Computed values

formula; case; theory; remark; result
P63mc 4H-SiC with 2.78% P occupancy of the Si sublattice (1.3×10²¹ cm⁻³); periodic array of neutral dopants, site beside 4 C (quasi-cubic), at the undoped r2SCAN lattice, site symmetry 3m; r2SCAN; "not checked against measurements; another form is close in energy, and other methods may prefer it"; "mean bond distance between the phosphorus atom and its first neighbours 1.825 Å; shortest bond length around P 1.823 Å; max. P NN distance 1.826 Å; P off-center displacement 0.00 Å; mean nearest-neighbour distance at the substitution site in the pristine host 1.885 Å; mean normal strain (εxx + εyy + εzz)/3 on freeing the cell -0.083 %"
Ge (Fd-3m) with P on 1.85% of the Ge sites (8.1×10²⁰ cm⁻³); periodic array of neutral dopants, at the undoped r2SCAN lattice, site symmetry -43m; r2SCAN; not checked against measurements; "mean bond distance between the phosphorus atom and its first neighbours 2.435 Å; P off-center displacement 0.00 Å; mean nearest-neighbour distance at the substitution site in the pristine host 2.458 Å"
Si3Ge (P-4m2) with P on 0.694% of the Si sites (2.5×10²⁰ cm⁻³); ordered alloy, periodic array of neutral dopants, site beside 4 Si, at the undoped r2SCAN lattice, site symmetry -42m; r2SCAN; "not checked against measurements; another form is close in energy, and other methods may prefer it"; "mean bond distance between the phosphorus atom and its first neighbours 2.352 Å; P off-center displacement 0.00 Å; mean nearest-neighbour distance at the substitution site in the pristine host 2.362 Å"
P-substituted 4H-SiC (P63mc, dopant concentration 3.8×10²⁰ cm⁻³, 0.781% of C positions); periodic array of neutral dopants, site beside 4 Si (quasi-cubic), at the undoped r2SCAN lattice, site symmetry 3m; r2SCAN; "not checked against measurements; another form is close in energy, and other methods may prefer it"; "mean bond distance between the phosphorus atom and its first neighbours 2.145 Å; shortest bond length around P 2.144 Å; max. P NN distance 2.149 Å; P off-center displacement 0.02 Å; mean nearest-neighbour distance at the substitution site in the pristine host 1.887 Å; mean normal strain (εxx + εyy + εzz)/3 on freeing the cell 0.154 %"
2H-WS2 (P63/mmc) with P on 1% of the S sites (3.7×10²⁰ cm⁻³); bulk layered crystal, periodic array of neutral dopants, at the undoped r2SCAN+rVV10 lattice, site symmetry 3m; r2SCAN+rVV10; not checked against measurements; "mean bond distance between the phosphorus atom and its first neighbours 2.433 Å; P off-center displacement 0.05 Å; mean nearest-neighbour distance at the substitution site in the pristine host 2.409 Å"
P-substituted 4H-SiC (P63mc, dopant concentration 3.8×10²⁰ cm⁻³, 0.781% of Si positions); periodic array of neutral dopants, site beside 4 C (quasi-cubic), at the undoped r2SCAN lattice, site symmetry 3m; r2SCAN; "not checked against measurements; another form is close in energy, and other methods may prefer it"; "mean bond distance between the phosphorus atom and its first neighbours 1.822 Å; shortest bond length around P 1.822 Å; max. P NN distance 1.823 Å; P off-center displacement 0.00 Å; mean nearest-neighbour distance at the substitution site in the pristine host 1.885 Å; mean normal strain (εxx + εyy + εzz)/3 on freeing the cell -0.024 %"
F-43m SiGe with [P_Ge] = 1.5×10²¹ cm⁻³ (6.25% of Ge sites); atomically ordered alloy, regular array of charge-neutral dopants, local symmetry -43m, undoped lattice constants from r2SCAN; r2SCAN; not checked against measurements; "mean bond distance between the phosphorus atom and its first neighbours 2.352 Å; P off-center displacement 0.00 Å; mean nearest-neighbour distance at the substitution site in the pristine host 2.402 Å"
P63mc 4H-SiC with 2.08% P occupancy of the Si sublattice (1.0×10²¹ cm⁻³); periodic array of neutral dopants, site beside 4 C (quasi-cubic), at the undoped r2SCAN lattice, site symmetry 3m; r2SCAN; "not checked against measurements; another form is close in energy, and other methods may prefer it"; "mean bond distance between the phosphorus atom and its first neighbours 1.822 Å; shortest bond length around P 1.821 Å; max. P NN distance 1.824 Å; P off-center displacement 0.00 Å; mean nearest-neighbour distance at the substitution site in the pristine host 1.885 Å; mean normal strain (εxx + εyy + εzz)/3 on freeing the cell -0.063 %"
P-doped SiGe (F-43m, 2.2×10²⁰ cm⁻³, 0.926% of Si sites substituted); atomically ordered alloy, regular array of charge-neutral dopants, local symmetry -43m, undoped lattice constants from r2SCAN; r2SCAN; not checked against measurements; "mean bond distance between the phosphorus atom and its first neighbours 2.415 Å; P off-center displacement 0.00 Å; mean nearest-neighbour distance at the substitution site in the pristine host 2.402 Å"
3C-SiC (space group F-43m) with 1.56% of the Si atoms replaced by P (7.6×10²⁰ cm⁻³); neutral dopant in a -43m configuration, repeated periodically, cell clamped at the dopant-free r2SCAN lattice; r2SCAN; not checked against measurements; "mean bond distance between the phosphorus atom and its first neighbours 1.825 Å; P off-center displacement 0.00 Å; mean nearest-neighbour distance at the substitution site in the pristine host 1.887 Å"
P-doped Si3Ge (P-4m2) with 4.17% of the Si sites substituted (1.5×10²¹ cm⁻³); ordered alloy, periodic array of neutral dopants, site beside 4 Si, at the undoped r2SCAN lattice, site symmetry -42m; r2SCAN; "not checked against measurements; another form is close in energy, and other methods may prefer it"; "mean bond distance between the phosphorus atom and its first neighbours 2.349 Å; P off-center displacement 0.00 Å; mean nearest-neighbour distance at the substitution site in the pristine host 2.362 Å"